Simulation summary

bismuth stannate in C2/m, monoclinic
functional: DFT-HSE06
average Sn-site bond length (4 nearest neighbors): 1.977 Å